We ran PBEsol ΔSCF on r2SCAN geometries on the Al-N pair (Al$_{B}$–N$_{B}$) in h-boron nitride (at the measured lattice, charge +2, atom: B with 3 N at 1.41 to 1.51 Å, 2.5 Å from the defect) (remark: such values missed their lab check, which had only other elements) and found that its B 1s core-electron binding energy shift (ΔCEBE) relative to the pristine lattice is 2.40 eV.